PdFe [R-3m] by WC → density of electronic states g(E) within roughly 0.4 eV on either side of the Fermi level 0.976 states/eV per atom, degree of spin polarisation around EF -66.24 %, maximum atom-resolved spin moment 2.970 μB; vs expt.: PdFe (P4/mmm): ordered moment = 2.9 μB (for Fe, neutron diffraction)
Si4GeC3 [P-43m] by PBE (remark: doubtful) → density of electronic states g(E) within roughly 0.4 eV on either side of the Fermi level 0.115 states/eV per atom
orthorhombic scandium monosulfide [Immm], biaxially strained by -0.75% in the (110) plane by WC → density of electronic states g(E) within roughly 0.4 eV on either side of the Fermi level 0.501 states/eV per atom
rhombohedral TaTiCN [R3m], antimony dopant on a tantalum site, on 1 of 7 sublattice sites by r2SCAN+D3(BJ)-ATM → density of electronic states g(E) within roughly 0.4 eV on either side of the Fermi level 0.303 states/eV per atom
D019 Ir3W, rhenium dopant on a tungsten site, on 1 of 6 sublattice sites by optB88-vdW → density of electronic states g(E) within roughly 0.4 eV on either side of the Fermi level 0.640 states/eV per atom
trigonal W3Zr2HfN6 [P3] by PBE → density of electronic states g(E) within roughly 0.4 eV on either side of the Fermi level 0.148 states/eV per atom
tetragonal YB2C2 [P4/mbm] by TPSS → density of electronic states g(E) within roughly 0.4 eV on either side of the Fermi level 0.173 states/eV per atom
tetragonal Zr3CN2 [I4/mmm] by r2SCAN → density of electronic states g(E) within roughly 0.4 eV on either side of the Fermi level 0.252 states/eV per atom
C15 V2Zr by LAK → density of electronic states g(E) within roughly 0.4 eV on either side of the Fermi level 2.001 states/eV per atom
B2 RuTi, tungsten dopant on a titanium site, on 1 of 16 sublattice sites by r2SCAN → density of electronic states g(E) within roughly 0.4 eV on either side of the Fermi level 0.322 states/eV per atom
hexagonal AcBa3 [P63/mmc], yttrium dopant on a barium site, on 1 of 18 sublattice sites by r2SCAN → density of electronic states g(E) within roughly 0.4 eV on either side of the Fermi level 1.683 states/eV per atom
Ba2FeNbO6 [P4/mmm], La substituting for Ba, 25% La by r2SCAN+rVV10 (remark: not the ground state) → density of electronic states g(E) within roughly 0.4 eV on either side of the Fermi level 0.184 states/eV per atom, degree of spin polarisation around EF -61.31 %, net magnetic moment of the simulation cell (spin only) 8.857 μB, maximum atom-resolved spin moment 3.884 μB
orthorhombic Y5Gd [Amm2], scandium dopant on a gadolinium site, 16.7% Sc doping by r2SCAN → density of electronic states g(E) within roughly 0.4 eV on either side of the Fermi level 0.956 states/eV per atom, degree of spin polarisation around EF 2.64 %, net magnetic moment of the simulation cell (spin only) 60.86 μB, maximum atom-resolved spin moment 7.743 μB
rhombohedral Ta4C3 [R3m], chlorine dopant on a carbon site (site 1 of 3), on 1 of 12 sublattice sites by PBE → density of electronic states g(E) within roughly 0.4 eV on either side of the Fermi level 0.387 states/eV per atom
PdTa2Se6, chlorine dopant on a selenium site (site 3 of 3) in a sheet, 8.33% Cl doping by PBEsol (remark: doubtful) → density of electronic states g(E) within roughly 0.4 eV on either side of the Fermi level 0.211 states/eV per atom
orthorhombic Al3N2As [Imm2] by PBE+D3(BJ) → density of electronic states g(E) within roughly 0.4 eV on either side of the Fermi level 0.131 states/eV per atom
orthorhombic Sn2Nb [Fddd] by PBEsol → density of electronic states g(E) within roughly 0.4 eV on either side of the Fermi level 0.525 states/eV per atom
monoclinic ZnAl11W2Nb2 [Cm], large pair separation by PBEsol → density of electronic states g(E) within roughly 0.4 eV on either side of the Fermi level 0.271 states/eV per atom, pair interaction energy (negative = attractive) 0.146 eV
cubic cobalt triphosphide [Im-3], ruthenium dopant on a cobalt site, on 1 of 8 sublattice sites by PBEsol (remark: doubtful) → density of electronic states g(E) within roughly 0.4 eV on either side of the Fermi level 0.100 states/eV per atom
rhombohedral Re3MoS4Te4 [R3m], bismuth dopant on a molybdenum site, on 1 of 4 sublattice sites by PBEsol → density of electronic states g(E) within roughly 0.4 eV on either side of the Fermi level 0.298 states/eV per atom
orthorhombic TiHfSi2 [Pmc21], silver dopant on a titanium site, on 1 of 8 sublattice sites by PBE → density of electronic states g(E) within roughly 0.4 eV on either side of the Fermi level 0.415 states/eV per atom
orthorhombic MoZrS4 [Pmma], neutral vacancy on the sulfur sublattice (next to 1 Mo and 2 Zr), 24-atom supercell by GFN1-xTB (tight binding) (remark: doubtful: it relaxed to a cell whose proportions differ from the given one's by over 8%) → density of electronic states g(E) within roughly 0.4 eV on either side of the Fermi level 0.672 states/eV per atom
monoclinic NbSrO3 [C2/m], phosphorus dopant on an oxygen site (4-fold site), on 1 of 18 sublattice sites by rev-vdW-DF2 → density of electronic states g(E) within roughly 0.4 eV on either side of the Fermi level 0.241 states/eV per atom
triclinic Mo2WNbS8 [P1], neutral vacancy on the sulfur sublattice (site 1 of 8), 24-atom supercell by LDA → density of electronic states g(E) within roughly 0.4 eV on either side of the Fermi level 0.311 states/eV per atom